Relaxed structures from a DFT study of Mn on Pt's site at the 1/2⟨110⟩ 60° dislocation in Pt (Fm-3m)

They can include metastable forms and reference structures, such as a clean host or a free molecule. Learned potentials proposed many of the starting structures, and made any amorphous part.

The defect in the dipole's cell (MnPt629, net moment 4.3 μB), relaxed in PBEsol with the first 423 atoms held:
630
Lattice="42.2779 0 -0.6929 1.1936 27.1104 0.6847 0 0 8.3149" pbc="T T T"
Pt 40.86 10.074 -0.264
Pt 42.398 12.442 -0.335
Pt 39.259 14.587 -0.259
Pt 14.929 1.365 -0.198
Pt 39.349 7.726 -0.17
Pt 36.134 9.88 -0.16
Pt 37.696 12.225 -0.211
Pt 41.211 3.319 -0.053
Pt 37.839 5.403 -0.083
Pt 34.557 14.402 -0.139
Pt 34.724 0.798 -0.013
Pt 39.685 1.034 0.012
Pt 36.293 3.096 -0.031
Pt 32.961 19.008 -0.016
Pt 28.44 18.987 0.079
Pt 30.981 21.285 0.077
Pt 6.497 8.136 0.16
Pt 23.827 19.183 0.162
Pt 19.104 19.406 0.208
Pt 25.807 21.382 0.175
Pt 20.867 21.591 0.25
Pt 27.601 23.53 0.167
Pt 3.283 10.302 0.276
Pt 32.673 23.462 0.268
Pt 22.611 23.738 0.27
Pt 1.832 7.935 0.397
Pt 3.902 3.552 0.641
Pt 0.425 5.613 0.55
Pt 34.325 25.638 0.584
Pt 2.385 1.282 0.67
Pt 5.384 5.79 0.67
Pt 7.409 1.505 0.841
Pt 36.349 21.351 0.757
Pt 37.831 23.591 0.782
Pt 42.799 23.824 0.782
Pt 39.347 25.862 0.753
Pt 41.306 21.53 0.872
Pt 39.896 19.208 1.022
Pt 40.049 12.33 1.115
Pt 41.607 14.702 1.062
Pt 38.444 16.842 1.143
Pt 12.444 1.446 1.191
Pt 9.064 3.68 1.159
Pt 41.734 7.829 1.162
Pt 38.498 9.97 1.181
Pt 35.341 12.139 1.224
Pt 36.91 14.479 1.191
Pt 14.135 3.605 1.255
Pt 40.266 5.507 1.277
Pt 10.762 5.854 1.346
Pt 36.963 7.631 1.253
Pt 13.284 8.148 1.343
Pt 33.757 16.672 1.294
Pt 35.228 19.006 1.259
Pt 37.2 0.908 1.405
Pt 42.171 1.156 1.377
Pt 38.747 3.204 1.353
Pt 8.763 8.133 1.436
Pt 30.706 18.963 1.42
Pt 2.049 26.11 1.411
Pt 7.009 26.345 1.436
Pt 10.299 10.499 1.458
Pt 11.866 12.784 1.473
Pt 13.451 15.044 1.499
Pt 8.742 15.061 1.545
Pt 15.062 17.283 1.539
Pt 10.327 17.362 1.539
Pt 26.149 19.072 1.509
Pt 7.154 19.589 1.536
Pt 28.346 21.308 1.51
Pt 3.893 21.74 1.505
Pt 8.726 21.892 1.52
Pt 30.121 23.47 1.534
Pt 5.439 24.047 1.453
Pt 5.625 10.413 1.583
Pt 7.17 12.741 1.56
Pt 4.032 14.919 1.631
Pt 5.595 17.263 1.58
Pt 21.477 19.298 1.577
Pt 2.381 19.417 1.591
Pt 16.719 19.502 1.596
Pt 11.931 19.631 1.558
Pt 33.658 21.317 1.557
Pt 23.322 21.483 1.603
Pt 13.566 21.857 1.617
Pt 25.098 23.625 1.606
Pt 10.327 24.161 1.561
Pt 4.186 8.041 1.68
Pt 0.937 10.184 1.742
Pt 2.468 12.557 1.679
Pt 0.869 17.07 1.684
Pt 18.426 21.693 1.653
Pt 20.14 23.853 1.695
Pt 15.229 24.049 1.711
Pt 11.971 26.372 1.709
Pt 16.908 26.219 1.792
Pt 2.878 5.714 1.933
Pt 1.406 3.435 2.005
Pt 35.275 23.471 2.022
Pt 4.893 1.414 2.082
Pt 36.84 25.73 2.113
Pt 41.839 25.987 2.124
Pt 6.46 3.672 2.175
Pt 40.326 23.708 2.189
Pt 42.273 19.314 2.337
Pt 38.853 21.428 2.261
Pt 42.398 12.442 2.437
Pt 40.791 16.959 2.449
Pt 9.943 1.492 2.474
Pt 40.859 10.074 2.507
Pt 39.259 14.587 2.513
Pt 37.541 19.102 2.509
Pt 14.929 1.365 2.573
Pt 8.079 5.824 2.644
Pt 39.349 7.726 2.602
Pt 36.134 9.88 2.612
Pt 37.696 12.225 2.561
Pt 34.557 14.402 2.632
Pt 36.102 16.73 2.608
Pt 36.293 3.096 2.741
Pt 41.211 3.319 2.719
Pt 11.615 3.668 2.662
Pt 37.839 5.403 2.688
Pt 13.394 5.828 2.683
Pt 34.724 0.798 2.759
Pt 39.685 1.034 2.783
Pt 11.017 8.177 2.773
Pt 12.629 10.482 2.798
Pt 14.214 12.732 2.826
Pt 32.961 19.008 2.756
Pt 30.98 21.285 2.848
Pt 2.986 23.939 2.84
Pt 4.534 26.236 2.789
Pt 6.497 8.136 2.932
Pt 7.97 10.47 2.898
Pt 9.519 12.784 2.899
Pt 15.803 14.967 2.87
Pt 11.096 15.078 2.904
Pt 17.423 17.193 2.923
Pt 7.96 17.331 2.938
Pt 12.695 17.344 2.923
Pt 28.44 18.987 2.851
Pt 23.827 19.183 2.934
Pt 4.767 19.512 2.939
Pt 9.541 19.634 2.925
Pt 25.807 21.382 2.947
Pt 1.466 21.637 2.916
Pt 6.312 21.83 2.886
Pt 11.142 21.902 2.95
Pt 27.601 23.53 2.939
Pt 7.883 24.131 2.87
Pt 9.486 26.403 2.935
Pt 3.283 10.302 3.048
Pt 4.817 12.664 3.001
Pt 6.387 15.004 2.968
Pt 3.231 17.173 3.01
Pt 19.104 19.406 2.98
Pt 14.325 19.58 2.967
Pt 20.867 21.591 3.021
Pt 15.994 21.783 3.035
Pt 32.672 23.462 3.04
Pt 22.611 23.738 3.042
Pt 12.779 24.121 3.044
Pt 1.679 14.814 3.077
Pt 17.681 23.958 3.103
Pt 1.832 7.935 3.169
Pt 14.443 26.308 3.173
Pt 0.425 5.613 3.322
Pt 2.385 1.282 3.441
Pt 3.902 3.552 3.412
Pt 5.385 5.79 3.442
Pt 34.325 25.638 3.356
Pt 36.348 21.351 3.529
Pt 39.347 25.862 3.524
Pt 7.409 1.505 3.613
Pt 41.306 21.53 3.643
Pt 37.831 23.591 3.554
Pt 42.799 23.824 3.553
Pt 41.607 14.702 3.833
Pt 39.896 19.208 3.794
Pt 9.064 3.68 3.931
Pt 41.734 7.829 3.933
Pt 40.049 12.33 3.886
Pt 38.444 16.842 3.915
Pt 12.444 1.446 3.963
Pt 14.135 3.605 4.027
Pt 40.266 5.507 4.048
Pt 36.963 7.631 4.025
Pt 38.498 9.97 3.953
Pt 35.341 12.139 3.996
Pt 36.91 14.479 3.962
Pt 35.228 19.006 4.031
Pt 42.171 1.156 4.149
Pt 38.747 3.204 4.125
Pt 10.763 5.854 4.118
Pt 13.284 8.148 4.114
Pt 33.757 16.672 4.065
Pt 37.2 0.908 4.177
Pt 8.763 8.133 4.208
Pt 10.299 10.499 4.23
Pt 11.866 12.784 4.245
Pt 30.706 18.963 4.192
Pt 5.439 24.047 4.225
Pt 2.049 26.11 4.182
Pt 7.009 26.345 4.208
Pt 7.17 12.741 4.331
Pt 13.451 15.044 4.271
Pt 8.742 15.061 4.316
Pt 15.062 17.283 4.311
Pt 10.327 17.362 4.311
Pt 26.149 19.072 4.281
Pt 21.477 19.298 4.349
Pt 7.153 19.589 4.308
Pt 11.931 19.631 4.33
Pt 28.345 21.308 4.282
Pt 33.657 21.317 4.329
Pt 3.893 21.74 4.277
Pt 8.726 21.892 4.292
Pt 30.12 23.47 4.306
Pt 10.327 24.161 4.332
Pt 5.625 10.413 4.355
Pt 2.468 12.557 4.45
Pt 4.032 14.919 4.403
Pt 5.595 17.263 4.352
Pt 2.381 19.417 4.362
Pt 16.719 19.502 4.367
Pt 23.322 21.483 4.375
Pt 18.426 21.693 4.425
Pt 13.566 21.857 4.389
Pt 25.097 23.625 4.377
Pt 4.186 8.041 4.452
Pt 0.937 10.184 4.514
Pt 0.869 17.07 4.456
Pt 20.14 23.853 4.467
Pt 15.229 24.049 4.482
Pt 11.971 26.372 4.48
Pt 16.908 26.219 4.564
Pt 2.878 5.714 4.705
Pt 1.406 3.435 4.777
Pt 35.275 23.471 4.794
Pt 4.894 1.414 4.854
Pt 6.46 3.672 4.947
Pt 36.84 25.729 4.884
Pt 41.839 25.987 4.895
Pt 38.853 21.428 5.033
Pt 40.325 23.708 4.96
Pt 42.273 19.314 5.109
Pt 9.943 1.492 5.246
Pt 42.398 12.442 5.208
Pt 40.791 16.959 5.22
Pt 14.929 1.365 5.345
Pt 40.859 10.074 5.279
Pt 37.696 12.225 5.332
Pt 39.259 14.587 5.284
Pt 37.541 19.102 5.281
Pt 11.615 3.668 5.433
Pt 8.079 5.824 5.416
Pt 39.349 7.726 5.373
Pt 36.134 9.88 5.384
Pt 34.557 14.402 5.404
Pt 36.102 16.73 5.38
Pt 34.724 0.798 5.53
Pt 36.293 3.096 5.513
Pt 41.211 3.319 5.491
Pt 37.839 5.403 5.46
Pt 13.394 5.828 5.455
Pt 11.017 8.177 5.545
Pt 32.961 19.008 5.528
Pt 39.685 1.034 5.555
Pt 12.629 10.482 5.569
Pt 14.214 12.732 5.597
Pt 15.803 14.967 5.641
Pt 28.44 18.987 5.622
Pt 30.98 21.285 5.62
Pt 2.986 23.939 5.612
Pt 7.883 24.131 5.642
Pt 4.534 26.236 5.56
Pt 6.497 8.136 5.703
Pt 7.97 10.47 5.67
Pt 9.519 12.784 5.67
Pt 6.387 15.004 5.739
Pt 11.096 15.078 5.675
Pt 17.423 17.193 5.695
Pt 7.96 17.331 5.71
Pt 12.695 17.344 5.695
Pt 23.827 19.183 5.705
Pt 4.767 19.512 5.711
Pt 9.541 19.634 5.697
Pt 14.325 19.58 5.739
Pt 25.806 21.382 5.718
Pt 1.465 21.637 5.688
Pt 6.312 21.83 5.658
Pt 11.142 21.902 5.722
Pt 27.6 23.529 5.711
Pt 9.486 26.403 5.706
Pt 3.283 10.302 5.819
Pt 4.817 12.664 5.772
Pt 1.679 14.814 5.848
Pt 3.231 17.173 5.782
Pt 19.104 19.406 5.751
Pt 20.867 21.591 5.793
Pt 15.994 21.783 5.807
Pt 32.672 23.462 5.812
Pt 22.61 23.738 5.813
Pt 12.779 24.121 5.815
Pt 1.832 7.935 5.94
Pt 17.68 23.958 5.875
Pt 14.443 26.308 5.944
Pt 0.425 5.613 6.093
Pt 34.325 25.638 6.127
Pt 2.385 1.282 6.213
Pt 3.902 3.552 6.184
Pt 5.385 5.79 6.213
Pt 36.348 21.351 6.3
Pt 37.831 23.591 6.326
Pt 42.799 23.824 6.325
Pt 39.347 25.862 6.296
Pt 7.409 1.505 6.384
Pt 41.306 21.53 6.415
Pt 41.607 14.702 6.605
Pt 39.896 19.208 6.565
Pt 12.444 1.446 6.735
Pt 9.064 3.68 6.702
Pt 41.734 7.829 6.705
Pt 38.498 9.97 6.725
Pt 40.049 12.33 6.658
Pt 36.91 14.479 6.734
Pt 38.444 16.842 6.686
Pt 14.135 3.605 6.798
Pt 40.266 5.507 6.82
Pt 36.963 7.631 6.797
Pt 35.341 12.139 6.768
Pt 33.757 16.672 6.837
Pt 35.228 19.006 6.802
Pt 37.2 0.908 6.948
Pt 42.171 1.156 6.921
Pt 38.747 3.204 6.897
Pt 10.762 5.854 6.889
Pt 13.284 8.148 6.886
Pt 8.763 8.133 6.98
Pt 10.299 10.499 7.002
Pt 11.866 12.784 7.017
Pt 13.451 15.044 7.042
Pt 30.706 18.962 6.963
Pt 3.893 21.74 7.048
Pt 5.439 24.047 6.996
Pt 2.049 26.11 6.954
Pt 7.009 26.345 6.979
Pt 5.625 10.413 7.126
Pt 7.17 12.741 7.103
Pt 8.742 15.061 7.088
Pt 5.595 17.263 7.123
Pt 15.062 17.283 7.083
Pt 10.327 17.362 7.083
Pt 26.149 19.072 7.053
Pt 21.477 19.298 7.12
Pt 2.381 19.417 7.134
Pt 16.719 19.502 7.139
Pt 7.153 19.589 7.08
Pt 11.931 19.631 7.101
Pt 28.345 21.308 7.054
Pt 33.657 21.317 7.101
Pt 23.322 21.483 7.147
Pt 8.726 21.892 7.063
Pt 30.12 23.47 7.078
Pt 25.097 23.625 7.149
Pt 10.327 24.161 7.104
Pt 4.186 8.041 7.224
Pt 2.468 12.557 7.222
Pt 4.032 14.919 7.174
Pt 0.869 17.07 7.227
Pt 18.426 21.693 7.196
Pt 13.566 21.857 7.16
Pt 20.14 23.853 7.239
Pt 0.937 10.184 7.286
Pt 15.229 24.049 7.254
Pt 16.908 26.219 7.336
Pt 11.971 26.372 7.252
Pt 1.406 3.435 7.549
Pt 2.878 5.714 7.477
Pt 4.893 1.414 7.625
Pt 35.275 23.471 7.566
Pt 6.46 3.672 7.718
Pt 40.325 23.708 7.732
Pt 36.84 25.729 7.656
Pt 41.839 25.987 7.667
Pt 38.853 21.428 7.804
Pt 42.273 19.314 7.88
Pt 9.943 1.492 8.018
Pt 40.791 16.959 7.992
Pt 37.541 19.102 8.053
Pt 11.615 3.668 8.205
Pt 8.079 5.824 8.187
Pt 13.393 5.828 8.227
Pt 36.102 16.73 8.152
Pt 11.017 8.177 8.317
Pt 12.629 10.482 8.341
Pt 4.533 26.236 8.332
Pt 7.97 10.47 8.442
Pt 14.214 12.732 8.369
Pt 9.519 12.784 8.442
Pt 15.803 14.967 8.413
Pt 11.096 15.078 8.447
Pt 6.312 21.83 8.429
Pt 2.986 23.939 8.384
Pt 7.883 24.131 8.414
Pt 4.817 12.664 8.544
Pt 6.387 15.004 8.511
Pt 17.423 17.193 8.467
Pt 7.96 17.331 8.482
Pt 12.695 17.344 8.467
Pt 4.767 19.512 8.483
Pt 9.541 19.634 8.468
Pt 14.325 19.58 8.511
Pt 1.465 21.637 8.46
Pt 11.142 21.902 8.493
Pt 9.485 26.403 8.478
Pt 1.679 14.814 8.62
Pt 3.231 17.173 8.554
Pt 15.994 21.783 8.578
Pt 17.68 23.958 8.647
Pt 12.779 24.121 8.587
Pt 14.443 26.308 8.716
Pt 24.828 0.917 -0.367
Pt 29.761 0.768 -0.283
Pt 19.888 1.142 -0.292
Pt 26.505 3.084 -0.288
Pt 28.151 5.291 -0.188
Pt 23.309 5.446 -0.224
Pt 31.401 2.982 -0.138
Pt 33.004 5.25 -0.096
Pt 29.802 7.508 -0.138
Pt 25.01 7.637 -0.131
Pt 34.578 7.553 -0.113
Pt 31.401 9.777 -0.117
Pt 26.666 9.851 -0.12
Pt 28.277 12.091 -0.078
Pt 32.985 12.08 -0.123
Pt 23.577 12.274 -0.052
Pt 29.861 14.353 -0.052
Pt 25.169 14.493 0.01
Pt 31.428 16.641 -0.038
Pt 20.491 14.74 0.061
Pt 26.767 16.724 0.053
Pt 22.111 16.963 0.121
Pt 29.292 25.69 0.233
Pt 24.327 25.876 0.279
Pt 19.376 26.112 0.375
Pt 27.289 0.83 1.026
Pt 22.362 1.025 1.048
Pt 17.409 1.26 1.143
Pt 24.056 3.188 1.098
Pt 28.947 3.021 1.152
Pt 19.129 3.398 1.153
Pt 30.584 5.24 1.244
Pt 25.728 5.379 1.182
Pt 20.885 5.55 1.178
Pt 15.933 5.752 1.247
Pt 27.374 7.558 1.244
Pt 22.651 7.729 1.229
Pt 32.246 0.74 1.261
Pt 33.846 3.011 1.325
Pt 35.419 5.312 1.308
Pt 32.187 7.506 1.271
Pt 17.901 7.949 1.263
Pt 29.024 9.788 1.271
Pt 33.767 9.81 1.255
Pt 24.313 9.907 1.281
Pt 19.618 10.167 1.299
Pt 25.924 12.147 1.322
Pt 30.63 12.059 1.289
Pt 32.209 14.356 1.293
Pt 14.959 10.407 1.368
Pt 21.24 12.389 1.357
Pt 16.559 12.637 1.41
Pt 27.512 14.398 1.366
Pt 22.83 14.61 1.423
Pt 29.096 16.655 1.395
Pt 18.15 14.86 1.467
Pt 24.441 16.834 1.476
Pt 19.772 17.083 1.526
Pt 26.805 25.771 1.621
Pt 31.792 25.649 1.723
Pt 21.85 25.993 1.715
Pt 24.826 0.923 2.405
Pt 29.76 0.768 2.488
Pt 19.883 1.137 2.478
Pt 26.498 3.101 2.49
Pt 21.592 3.277 2.501
Pt 23.333 5.47 2.548
Pt 31.399 2.983 2.634
Pt 16.642 3.509 2.587
Pt 28.16 5.283 2.58
Pt 18.424 5.652 2.591
Pt 29.784 7.507 2.637
Mn 25.011 7.637 2.603
Pt 20.265 7.837 2.618
Pt 32.985 12.079 2.648
Pt 33.003 5.249 2.675
Pt 34.575 7.552 2.657
Pt 15.576 8.061 2.684
Pt 26.649 9.819 2.651
Pt 31.395 9.775 2.654
Pt 21.956 10.046 2.665
Pt 17.286 10.294 2.716
Pt 28.28 12.095 2.693
Pt 23.581 12.254 2.722
Pt 29.863 14.358 2.719
Pt 31.428 16.642 2.734
Pt 18.901 12.515 2.768
Pt 25.169 14.483 2.78
Pt 20.491 14.738 2.832
Pt 26.767 16.722 2.824
Pt 22.111 16.96 2.891
Pt 29.291 25.691 3.004
Pt 24.327 25.876 3.05
Pt 19.375 26.112 3.147
Pt 27.289 0.83 3.793
Pt 22.361 1.024 3.82
Pt 17.409 1.26 3.916
Pt 28.948 3.02 3.926
Pt 24.054 3.188 3.868
Pt 19.128 3.397 3.924
Pt 25.726 5.382 3.923
Pt 20.882 5.549 3.946
Pt 32.246 0.741 4.032
Pt 30.583 5.241 4.019
Pt 15.932 5.751 4.018
Pt 32.187 7.506 4.039
Pt 27.377 7.556 3.986
Pt 22.654 7.726 3.971
Pt 17.901 7.949 4.03
Pt 29.023 9.787 4.039
Pt 33.767 9.81 4.026
Pt 24.312 9.912 4.025
Pt 33.847 3.011 4.096
Pt 35.419 5.312 4.08
Pt 19.618 10.168 4.074
Pt 14.959 10.407 4.14
Pt 25.923 12.149 4.09
Pt 30.63 12.059 4.06
Pt 21.24 12.389 4.13
Pt 27.512 14.397 4.138
Pt 32.209 14.356 4.065
Pt 16.56 12.637 4.181
Pt 22.83 14.611 4.192
Pt 18.15 14.861 4.238
Pt 29.096 16.654 4.167
Pt 24.441 16.835 4.246
Pt 19.772 17.083 4.298
Pt 26.805 25.771 4.392
Pt 31.792 25.649 4.494
Pt 21.849 25.993 4.487
Pt 24.827 0.917 5.175
Pt 19.888 1.141 5.25
Pt 29.761 0.768 5.259
Pt 26.506 3.084 5.265
Pt 21.597 3.282 5.273
Pt 28.151 5.291 5.35
Pt 23.307 5.444 5.32
Pt 25.011 7.631 5.335
Pt 31.401 2.982 5.406
Pt 16.64 3.509 5.359
Pt 33.004 5.25 5.446
Pt 18.415 5.651 5.362
Pt 29.803 7.508 5.413
Pt 34.578 7.553 5.428
Pt 20.248 7.836 5.394
Pt 26.665 9.848 5.423
Pt 31.401 9.777 5.425
Pt 21.964 10.042 5.433
Pt 32.985 12.08 5.419
Pt 15.575 8.06 5.455
Pt 17.286 10.294 5.488
Pt 28.276 12.089 5.464
Pt 23.578 12.273 5.498
Pt 18.901 12.517 5.54
Pt 29.861 14.353 5.49
Pt 31.427 16.641 5.505
Pt 25.168 14.493 5.552
Pt 20.491 14.74 5.603
Pt 26.767 16.724 5.595
Pt 22.111 16.964 5.662
Pt 29.291 25.69 5.775
Pt 24.326 25.876 5.822
Pt 19.375 26.112 5.919
Pt 27.295 0.819 6.566
Pt 22.361 1.023 6.591
Pt 24.057 3.178 6.64
Pt 17.41 1.26 6.687
Pt 28.949 3.022 6.697
Pt 19.126 3.396 6.696
Pt 25.729 5.365 6.711
Pt 20.868 5.547 6.719
Pt 32.246 0.74 6.804
Pt 30.584 5.24 6.789
Pt 15.927 5.75 6.79
Pt 32.199 7.507 6.813
Pt 27.392 7.562 6.772
Pt 22.636 7.726 6.758
Pt 17.89 7.948 6.804
Pt 29.034 9.79 6.812
Pt 33.77 9.812 6.798
Pt 24.311 9.931 6.81
Pt 19.62 10.17 6.844
Pt 30.631 12.06 6.832
Pt 32.208 14.356 6.836
Pt 33.847 3.012 6.868
Pt 35.419 5.312 6.852
Pt 14.958 10.408 6.912
Pt 25.923 12.165 6.864
Pt 21.239 12.392 6.901
Pt 27.513 14.401 6.909
Pt 29.096 16.654 6.938
Pt 16.559 12.637 6.953
Pt 22.827 14.623 6.965
Pt 18.15 14.861 7.01
Pt 24.442 16.84 7.019
Pt 19.772 17.084 7.07
Pt 26.804 25.768 7.164
Pt 31.791 25.649 7.266
Pt 21.849 25.994 7.258
Pt 21.598 3.284 8.045
Pt 16.641 3.509 8.131
Pt 18.416 5.652 8.135
Pt 20.247 7.836 8.157
Pt 15.575 8.06 8.228
Pt 21.964 10.043 8.21
Pt 17.286 10.294 8.26
Pt 18.9 12.517 8.311

The defect in the perfect supercell (MnPt242, net moment 4.4 μB), relaxed in PBEsol with the first 39 atoms held:
243
Lattice="21.6026 0 1.3858 12.0015 20.3671 1.3858 0 0 8.3149" pbc="T T T"
Pt 7.201 6.789 1.386
Pt 8.801 9.052 1.386
Pt 8.001 4.526 2.772
Pt 9.601 6.789 2.772
Pt 6.401 9.052 2.772
Pt 11.201 9.052 2.772
Pt 17.602 11.315 2.772
Pt 22.403 11.315 2.772
Pt 19.202 13.578 2.772
Pt 20.803 15.841 2.772
Pt 7.201 6.789 4.157
Pt 8.801 9.052 4.157
Pt 20.002 11.315 4.157
Pt 24.803 11.315 4.157
Pt 21.603 13.578 4.157
Pt 8.001 4.526 5.543
Pt 9.601 6.789 5.543
Pt 6.401 9.052 5.543
Pt 11.201 9.052 5.543
Pt 17.602 11.315 5.543
Pt 22.403 11.315 5.543
Pt 19.202 13.578 5.543
Pt 20.803 15.841 5.543
Pt 7.201 6.789 6.929
Pt 8.801 9.052 6.929
Pt 20.002 11.315 6.929
Pt 24.803 11.315 6.929
Pt 21.603 13.578 6.929
Pt 8.001 4.526 8.315
Pt 9.601 6.789 8.315
Pt 6.401 9.052 8.315
Pt 11.201 9.052 8.315
Pt 17.602 11.315 8.315
Pt 22.403 11.315 8.315
Pt 19.202 13.578 8.315
Pt 20.803 15.841 8.315
Pt 20.002 11.315 9.701
Pt 24.803 11.315 9.701
Pt 21.603 13.578 9.701
Pt 2.405 -0.001 1.391
Pt 7.204 0 1.386
Pt 12.005 0.001 1.384
Pt 16.832 0.001 1.372
Pt 18.412 2.235 1.371
Pt 3.999 2.261 1.386
Pt 8.802 2.264 1.386
Pt 13.606 2.26 1.387
Pt 5.599 4.524 1.386
Pt 10.403 4.526 1.386
Pt 15.206 4.524 1.387
Pt 12.002 6.788 1.386
Pt 16.803 6.787 1.384
Pt 13.601 9.053 1.386
Pt 10.401 11.318 1.386
Pt 15.202 11.315 1.386
Pt 12 13.58 1.385
Pt 13.598 15.844 1.389
Pt 19.203 0 2.734
Pt 4.811 0 2.772
Pt 9.601 0 2.771
Pt 14.399 0 2.776
Pt 1.599 2.259 2.773
Pt 6.403 2.264 2.772
Pt 11.203 2.263 2.771
Pt 16.014 2.255 2.769
Pt 20.801 2.26 2.772
Pt 3.199 4.524 2.772
Pt 12.805 4.524 2.772
Pt 17.601 4.529 2.776
Pt 22.401 4.523 2.772
Pt 4.8 6.788 2.772
Pt 14.402 6.788 2.771
Pt 19.202 6.786 2.771
Pt 24.002 6.787 2.771
Pt 20.802 9.05 2.771
Pt 16.002 9.054 2.771
Pt 25.603 9.051 2.772
Pt 8.001 11.317 2.772
Pt 12.801 11.314 2.772
Pt 27.204 11.315 2.772
Pt 9.602 13.581 2.772
Pt 14.401 13.579 2.772
Pt 24.003 13.579 2.772
Pt 28.805 13.582 2.772
Pt 11.203 15.838 2.777
Pt 15.999 15.843 2.773
Pt 25.607 15.845 2.772
Pt 30.406 15.856 2.771
Pt 12.79 18.113 2.77
Pt 17.602 18.105 2.772
Pt 22.406 18.105 2.771
Pt 27.218 18.111 2.77
Pt 31.996 18.132 2.759
Pt 2.403 -0.001 4.154
Pt 7.201 0 4.159
Pt 11.992 0 4.158
Pt 21.59 0.003 4.158
Pt 3.998 2.26 4.159
Pt 8.802 2.263 4.158
Pt 13.606 2.261 4.158
Pt 18.41 2.253 4.158
Pt 5.599 4.524 4.158
Pt 10.403 4.525 4.158
Pt 15.205 4.522 4.157
Pt 20 4.524 4.158
Pt 12.002 6.787 4.157
Pt 16.799 6.798 4.157
Pt 21.602 6.787 4.158
Pt 13.602 9.05 4.158
Pt 18.403 9.053 4.157
Pt 23.202 9.051 4.158
Pt 10.4 11.314 4.158
Pt 15.201 11.317 4.158
Pt 12.004 13.569 4.159
Pt 16.801 13.58 4.158
Pt 26.404 13.58 4.157
Pt 13.598 15.845 4.159
Pt 18.401 15.842 4.158
Pt 23.205 15.842 4.157
Pt 28.006 15.844 4.157
Pt 15.198 18.106 4.158
Pt 20.002 18.104 4.157
Pt 24.806 18.106 4.157
Pt 29.606 18.107 4.158
Pt 4.798 -0.001 5.546
Pt 9.598 -0.001 5.544
Pt 14.398 0.001 5.54
Pt 1.586 2.256 5.546
Pt 6.398 2.262 5.544
Pt 11.201 2.262 5.544
Pt 16.014 2.254 5.546
Pt 20.8 2.26 5.545
Pt 3.197 4.522 5.544
Pt 12.805 4.524 5.543
Pt 17.601 4.529 5.539
Pt 22.401 4.523 5.544
Pt 4.801 6.787 5.543
Pt 14.402 6.788 5.544
Pt 19.201 6.786 5.544
Pt 24.002 6.787 5.544
Pt 16.002 9.053 5.544
Pt 20.802 9.05 5.544
Pt 25.603 9.051 5.543
Pt 8.001 11.317 5.544
Pt 12.802 11.313 5.544
Pt 27.203 11.316 5.543
Pt 9.602 13.581 5.545
Pt 14.401 13.579 5.545
Pt 24.004 13.579 5.543
Pt 28.804 13.58 5.544
Pt 11.202 15.838 5.541
Pt 15.998 15.843 5.544
Pt 25.605 15.843 5.544
Pt 30.407 15.843 5.544
Pt 12.79 18.112 5.547
Pt 17.6 18.104 5.544
Pt 22.401 18.102 5.543
Pt 27.204 18.108 5.544
Pt 31.996 18.114 5.545
Pt 28.816 20.364 5.544
Pt 19.202 0 5.583
Pt 7.2 -0.001 6.93
Pt 12.004 0 6.931
Pt 16.832 0.001 6.944
Pt 21.573 -0.001 6.944
Pt 18.41 2.235 6.944
Pt 3.991 2.259 6.93
Pt 8.8 2.263 6.929
Pt 13.605 2.261 6.928
Pt 5.598 4.524 6.929
Pt 10.403 4.526 6.929
Pt 15.206 4.523 6.928
Pt 20 4.511 6.931
Pt 12.002 6.788 6.929
Pt 16.803 6.787 6.931
Pt 21.601 6.785 6.929
Pt 18.402 9.049 6.93
Pt 13.601 9.052 6.929
Pt 23.202 9.052 6.929
Pt 10.401 11.318 6.93
Pt 15.202 11.314 6.929
Pt 12 13.58 6.931
Pt 16.801 13.579 6.93
Pt 26.404 13.579 6.93
Pt 13.597 15.843 6.929
Pt 18.401 15.841 6.93
Pt 23.205 15.842 6.93
Pt 28.005 15.844 6.93
Pt 15.198 18.107 6.929
Pt 20.001 18.103 6.93
Pt 24.805 18.106 6.93
Pt 29.605 18.107 6.93
Pt 4.799 -0.001 8.314
Pt 9.602 0.001 8.315
Pt 14.417 0.002 8.315
Mn 19.203 0 8.316
Pt 20.78 2.231 8.316
Pt 1.587 2.256 8.314
Pt 6.399 2.262 8.315
Pt 11.203 2.263 8.315
Pt 16.005 2.261 8.315
Pt 3.197 4.523 8.315
Pt 12.806 4.524 8.315
Pt 17.605 4.511 8.315
Pt 22.404 4.528 8.315
Pt 4.801 6.787 8.315
Pt 14.402 6.788 8.315
Pt 19.203 6.779 8.315
Pt 24.005 6.792 8.315
Pt 20.802 9.049 8.315
Pt 16.002 9.051 8.315
Pt 25.603 9.051 8.315
Pt 8.002 11.318 8.315
Pt 12.801 11.316 8.316
Pt 27.203 11.314 8.315
Pt 9.601 13.588 8.316
Pt 14.401 13.579 8.316
Pt 24.003 13.579 8.315
Pt 28.805 13.582 8.316
Pt 15.998 15.843 8.316
Pt 25.606 15.844 8.316
Pt 11.198 15.856 8.316
Pt 30.405 15.856 8.318
Pt 12.799 18.106 8.316
Pt 17.601 18.104 8.315
Pt 22.405 18.105 8.316
Pt 27.217 18.111 8.317
Pt 31.995 18.132 8.331
Pt 14.386 20.365 8.316
Pt 21.573 -0.001 9.687
Pt 20.001 4.511 9.699
Pt 21.602 6.785 9.701
Pt 18.403 9.049 9.7
Pt 23.203 9.053 9.701
Pt 16.801 13.579 9.701
Pt 26.401 13.574 9.701
Pt 18.401 15.841 9.701
Pt 23.206 15.843 9.701
Pt 28.002 15.839 9.701
Pt 15.199 18.106 9.703
Pt 20.004 18.104 9.701
Pt 24.813 18.108 9.701
Pt 29.627 18.136 9.701
